First-principles data

r²SCAN predicts that GeSiS3 (space group P21/c) has an electronic permittivity by r2SCAN of 5.14.
r²SCAN gives Lu8InAl7O24 (space group P-1) a bulk modulus of 214 GPa.
r²SCAN predicts that Zn2ScAlO5(10-10) surface (space group P63/mmc) has a surface energy of 1.19 J/m2.
r²SCAN0 gives Sr3Y8CrF32 (space group Cm) a computed band gap of 6.67 eV.
r²SCAN+rVV10 predicts that Ba2Nb2O7 (space group Imma) has a volume of 14.7 Å³/atom.
r²SCAN+rVV10 gives Li2SiSe3 (space group Cmc21) a volume of 22.7 Å³/atom.
r²SCAN+rVV10 gives Sr3BiAs3 (space group P213) an energy of formation of -1.11 eV/atom.
HSE06 (on a learned potential's structures, which DFT didn't relax again where its forces were small, with any size correction from that potential's own relaxations, and in HSE06's lattice) gives ramsdellite-type titania (ion: H, by: interstitial, directions: 1) a migration barrier for interstitial H along the easiest path, by HSE06 of 0.97 eV.
r²SCAN+rVV10 gives Cu3Be2B3Te8 (space group Pc) a density of 6.03 g/cm³, an energy above competing phases of 116 meV/atom and a cohesive energy of 3.70 eV/atom.
r²SCAN gives Be10AlCl3F20(10-1) surface (space group C2) a surface energy of 0.26 J/m2.
r²SCAN gives the (001) surface of MgTaN2 (space group I41/amd) an adsorption energy of whole H2 in r2SCAN of -0.12 eV.
r²SCAN predicts that Lu2ScSi2 (space group P4/mbm) has a net moment of 0.11 μB/atom.
r²SCAN gives LiCo2Al (space group I4/mmm) a shear modulus of 70 GPa and a Young's modulus of 176 GPa.
r²SCAN+D4 predicts that Ag8C31N24S (space group P1) has an energy of formation of 0.52 eV/atom.
r²SCAN gives Li15IrNb2O15 (space group C2/m) a volume of 9.6 Å³/atom.
r²SCAN gives BaPtAu4 (space group P-6m2) an energy of formation of -0.51 eV/atom.
As measured, ErOF (phase not stated) has a density of 8.65 g/cm³. r²SCAN gives ErOF (erbium oxide fluoride) (space group Pnma) a density of 9.49 g/cm³ and an energy above competing phases of 50 meV/atom.
Experiment gives K2SO4 (Pnma) a shear modulus of 17.4 GPa and a Young's modulus of 44.1 GPa. GGA-PBEsol predicts that K2SO4 (sulfate of potash) (space group Pnma) has a shear modulus of 15 GPa and a Young's modulus of 40 GPa.
r²SCAN predicts that LiAl5O2N4 (space group P2/m) has a density of 2.97 g/cm³ and a cohesive energy of 5.72 eV/atom.
r²SCAN+U predicts that CaV7O8 (space group C2/m) has a shear modulus of 94 GPa and a Young's modulus of 240 GPa.
r²SCAN gives PbSi2O5(100) surface (space group Pnma) an ionization energy of 6.02 eV.
r²SCAN gives Ba4Nb12O19 (space group I4/mmm) a shear modulus of 100 GPa and a Young's modulus of 254 GPa.
r²SCAN gives Nb4CoAl7 (space group P-3m1) a shear modulus of 118 GPa and a Young's modulus of 283 GPa.
r²SCAN predicts that WReSi4 (space group P4/mmm) has a volume of 13.2 Å³/atom.
RPBE gives the (0001) surface of HfGa2Al (space group P-3m1) (slab: large) an adsorption energy of H by RPBE of 0.22 eV, an adsorption energy of CO by RPBE of -1.09 eV and an adsorption energy of H less that of CO by RPBE of 1.30 eV.
r²SCAN gives LaCu3As2 (space group C2/m) a density of 7.59 g/cm³, a cohesive energy of 4.16 eV/atom and a states at Fermi level of 0.05 per eV per atom.
r²SCAN predicts that Sc5Ge4(101) surface (space group Pnma) has a surface energy of 1.27 J/m2.
r²SCAN+rVV10 gives RbLi2Sc3O6 (space group P2/m) an energy of formation of -3.13 eV/atom.
a learned potential, on slabs that it relaxed and DFT didn't gives NaZn3GaSe5 (space group P212121) a mean surface energy of the equilibrium shape, from slabs that a learned potential relaxed and DFT didn't of 0.51 J/m², a share of the equilibrium shape on its main form of face, from slabs that a learned potential relaxed and DFT didn't of 30 %, a flatness of the equilibrium shape, from slabs that a learned potential relaxed and DFT didn't of 1.1, an elongation of the equilibrium shape, from slabs that a learned potential relaxed and DFT didn't of 1 and a sphericity of the equilibrium shape, from slabs that a learned potential relaxed and DFT didn't of 0.94.
r²SCAN predicts that NbVN3 (space group Cmcm) has a density of 6.53 g/cm³, an energy above competing phases of 94 meV/atom, a cohesive energy of 6.12 eV/atom and a states at Fermi level of 0.23 per eV per atom.
Experiment gives CdS (wurtzite, P63mc) a formation enthalpy of -144.3 kJ/mol (298 K). r²SCAN+rVV10 predicts that CdS (cadmium(II) sulfide) (space group P4/nmm) has an energy of formation of -0.60 eV/atom.
r²SCAN+rVV10 gives the Ag interstitial (Ag_i) in CdIn10GeTe13Se5 (space group P1) (remark: may include the filling of a band) a binding energy of one added Ag atom of 0.01 eV.